DFT results

Q: What does binary-encounter-Bethe (BEB) theory on Hartree-Fock orbitals with an ωB97M-V threshold give for gaseous SiHFCl2 (name: dichlorofluorosilane) (remark: not checked against measurements)?
A: The energy of the electron-impact ionisation cross-section maximum is 78 eV.

Q: What does binary-encounter-Bethe (BEB) theory on Hartree-Fock orbitals with an ωB97M-V threshold give for gaseous CF3OH (name: trifluoromethanol) (remark: not checked against measurements)?
A: The energy of the electron-impact ionisation cross-section maximum is 122 eV.

Task: estimate the binary-encounter-Bethe (BEB) theory on Hartree-Fock orbitals with an ωB97M-V threshold result for gaseous 1,4-C6H4(NH2)2 (name: 1,4-diaminobenzene) (remark: not checked against measurements).
Answer: energy of the electron-impact ionisation cross-section maximum 76 eV

Q: What does binary-encounter-Bethe (BEB) theory on Hartree-Fock orbitals with an ωB97M-V threshold give for gaseous 4-CF3C6H4NH2 (name: 4-(trifluoromethyl)aniline) (remark: not checked against measurements)?
A: The energy of the electron-impact ionisation cross-section maximum is 89 eV.

Task: estimate the binary-encounter-Bethe (BEB) theory on Hartree-Fock orbitals with an ωB97M-V threshold result for gaseous CF2Cl2 (name: dichlorodifluoromethane) (remark: not checked against measurements).
Answer: energy of the electron-impact ionisation cross-section maximum 90 eV

Q: What does binary-encounter-Bethe (BEB) theory on Hartree-Fock orbitals with an ωB97M-V threshold give for gaseous (CH2SiH2)2 (name: 1,3-disilacyclobutane) (remark: not checked against measurements)?
A: The energy of the electron-impact ionisation cross-section maximum is 66 eV.

Task: estimate the binary-encounter-Bethe (BEB) theory on Hartree-Fock orbitals with an ωB97M-V threshold result for gaseous SnHCl2 (name: dichlorohydridotin) (remark: not checked against measurements).
Answer: energy of the electron-impact ionisation cross-section maximum 64 eV

Q: What does binary-encounter-Bethe (BEB) theory on Hartree-Fock orbitals with an ωB97M-V threshold give for gaseous SiF2 (name: silicon difluoride) (remark: not checked against measurements)?
A: The energy of the electron-impact ionisation cross-section maximum is 96 eV.

Q: What does binary-encounter-Bethe (BEB) theory on Hartree-Fock orbitals with an ωB97M-V threshold give for gaseous nOctSH (name: 1-octanethiol) (remark: not checked against measurements)?
A: The energy of the electron-impact ionisation cross-section maximum is 73 eV.

Task: estimate the binary-encounter-Bethe (BEB) theory on Hartree-Fock orbitals with an ωB97M-V threshold result for gaseous CF3CHFCF3 (name: 1,1,1,2,3,3,3-heptafluoropropane) (remark: not checked against measurements; its ionization threshold is unsure).
Answer: energy of the electron-impact ionisation cross-section maximum 126 eV

Task: estimate the binary-encounter-Bethe (BEB) theory on Hartree-Fock orbitals with an ωB97M-V threshold result for gaseous Si3Cl8 (name: octachlorotrisilane) (remark: not checked against measurements).
Answer: energy of the electron-impact ionisation cross-section maximum 72 eV

Task: estimate the binary-encounter-Bethe (BEB) theory on Hartree-Fock orbitals with an ωB97M-V threshold result for gaseous C2H2 (name: acetylene) (remark: not checked against measurements).
Answer: energy of the electron-impact ionisation cross-section maximum 72 eV

Q: What does binary-encounter-Bethe (BEB) theory on Hartree-Fock orbitals with an ωB97M-V threshold give for gaseous SiHF2 (name: difluorosilyl radical) (remark: not checked against measurements)?
A: The energy of the electron-impact ionisation cross-section maximum is 96 eV.

Task: estimate the binary-encounter-Bethe (BEB) theory on Hartree-Fock orbitals with an ωB97M-V threshold result for gaseous SiF (name: fluorosilylidyne radical) (remark: not checked against measurements).
Answer: energy of the electron-impact ionisation cross-section maximum 66 eV

Task: estimate the binary-encounter-Bethe (BEB) theory on Hartree-Fock orbitals with an ωB97M-V threshold result for gaseous Si2HCl5 (name: pentachlorodisilane) (remark: not checked against measurements).
Answer: energy of the electron-impact ionisation cross-section maximum 70 eV

Q: What does binary-encounter-Bethe (BEB) theory on Hartree-Fock orbitals with an ωB97M-V threshold give for gaseous Cl2O (name: dichlorine monoxide) (remark: not checked against measurements)?
A: The energy of the electron-impact ionisation cross-section maximum is 80 eV.

Task: estimate the binary-encounter-Bethe (BEB) theory on Hartree-Fock orbitals with an ωB97M-V threshold result for gaseous NiPr2 (name: diisopropylaminyl radical) (remark: not checked against measurements).
Answer: energy of the electron-impact ionisation cross-section maximum 78 eV

Q: What does binary-encounter-Bethe (BEB) theory on Hartree-Fock orbitals with an ωB97M-V threshold give for gaseous pyridine (remark: not checked against measurements)?
A: The energy of the electron-impact ionisation cross-section maximum is 78 eV.

Task: estimate the binary-encounter-Bethe (BEB) theory on Hartree-Fock orbitals with an ωB97M-V threshold result for gaseous 1-C6H12 (name: 1-hexene) (remark: not checked against measurements).
Answer: energy of the electron-impact ionisation cross-section maximum 75 eV

Task: estimate the binary-encounter-Bethe (BEB) theory on Hartree-Fock orbitals with an ωB97M-V threshold result for gaseous APTES (name: (3-aminopropyl)triethoxysilane) (remark: not checked against measurements).
Answer: energy of the electron-impact ionisation cross-section maximum 81 eV

Task: estimate the binary-encounter-Bethe (BEB) theory on Hartree-Fock orbitals with an ωB97M-V threshold result for gaseous SF4 (name: sulfur tetrafluoride) (remark: not checked against measurements).
Answer: energy of the electron-impact ionisation cross-section maximum 122 eV